First-principles data

With r²SCAN, we obtain for TiMn6Si6 (titanium manganese silicide) (P6/mmm) a mean atomic volume of 12.7 A^3/atom.